[r2SCAN] GaAs in F-43m, O on As's site at the As core of the Frank partial of vacancy type, Burgers vector 1/3⟨111⟩, line along ⟨110⟩, fault plane (111), lowest core structure found, one defect per 16.0 Å of line (remark: not checked against measurements; includes the potential of a charged line, which depends on the cell): Fermi level above the bulk VBM at which the defect at the core changes between charge states +2 and +1 = 0.24 eV, Fermi level above the bulk VBM at which the defect at the core changes between charge states +1 and -1 = 0.65 eV
[HSE06 on r2SCAN geometries] BP in F-43m, Ga on P's site at the B core of the 30° Shockley partial, Burgers vector 1/6⟨112⟩, line along ⟨110⟩, glide plane (111), core structure: glide set, with its core atoms paired along the line, one defect per 12.8 Å of line (remark: not checked against measurements): ε(-1/-2) − E_VBM in the bulk = 1.30 eV
[r2SCAN] C in Fd-3m, sodium interstitial at the 90° Shockley partial, Burgers vector 1/6⟨112⟩, line along ⟨110⟩, glide plane (111), core structure: glide set, with the double-period reconstruction, one defect per 10.1 Å of line (remark: not checked against measurements): Fermi level above the bulk VBM at which the defect at the core changes between charge states +1 and 0 = 1.90 eV, Fermi level above the bulk VBM at which the defect at the core changes between charge states 0 and -1 = 3.00 eV, Fermi level above the bulk VBM at which the defect at the core changes between charge states -1 and -2 = 3.77 eV, ε(+1/0) − E_VBM in the bulk = 3.20 eV, ε(0/-1) − E_VBM in the bulk = 3.87 eV
[r2SCAN] AlSb in F-43m, Cd_Al at the Al core of the 90° Shockley partial dislocation, Burgers vector 1/6⟨112⟩, line along ⟨110⟩, glide plane (111), core structure: glide set, with the double-period reconstruction, one defect per 17.5 Å of line (remark: not checked against measurements; includes the potential of a charged line, which depends on the cell): Fermi level above the bulk VBM at which the defect at the core changes between charge states +1 and -1 = 0.62 eV
[r2SCAN] Ge in Fd-3m, Ni substituting for Ge at the 90° Shockley partial, Burgers vector 1/6⟨112⟩, line along ⟨110⟩, glide plane (111), core structure: glide set, with the single-period reconstruction, one defect per 16.1 Å of line (remark: not checked against measurements): Fermi level above the bulk VBM at which the defect at the core changes between charge states 0 and -1 = 0.13 eV, ε(0/-1) − E_VBM in the bulk = 0.09 eV
[r2SCAN] AlN in P6₃mc, S_N at a c-type screw threading dislocation, Burgers vector [0001], line along [0001], lowest core structure found, one defect per 10.0 Å of line (remark: not checked against measurements): Fermi level above the bulk VBM at which the defect at the core changes between charge states +1 and 0 = 3.16 eV